DFT results

## NbS₃-I, cadmium substituting for niobium (Cd_Nb) (site 1 of 2), substituted fraction x = 1/8
HSE06+D3(BJ) results
remark: doubtful: it includes the strain energy of another functional's geometry
energy of substitution: 3.98 eV

## stannite-type Cu₂HgSiTe₄, manganese substituting for silicon (Mn_Si), substituted fraction x = 1/4
HSE06 hybrid DFT results
remark: doubtful: it includes the strain energy of another functional's geometry
energy of substitution: 0.21 eV

## chalcopyrite CuGaS2 (I-42d), Bi substituting for S, 1 in 16
SevenNet-l3i5 (machine-learned potential) results
energy of substitution: 2.40 eV

## In₃BN₄ (P4̄3m), beryllium substituting for boron (Be_B), substituted fraction x = 1/8
vdW-DF3-opt2 results
remark: doubtful: it includes the strain energy of another functional's geometry
energy of substitution: 0.05 eV

## Na₂Li₂CaBi₂ (R3̄m), silicon substituting for bismuth (Si_Bi), substituted fraction x = 1/8
r2SCAN meta-GGA results
energy of substitution: 2.26 eV

## Rh₃Sn (I4/mmm), cadmium substituting for tin (Cd_Sn), substituted fraction x = 1/8
DFT (PBEsol) results
energy of substitution: 1.27 eV

## 2H-TaSe₂, tin substituting for tantalum (Sn_Ta), substituted fraction x = 1/8
rVV10 results
remark: doubtful: the cell's symmetry or starting geometry may have kept it from a lower structure
energy of substitution: 3.00 eV

## Pd₃In₇ (Im3̄m), tin substituting for indium (Sn_In) (4-fold site), substituted fraction x = 1/28
vdW-DF3-opt2 results
remark: doubtful: it includes the strain energy of another functional's geometry
energy of substitution: 0.20 eV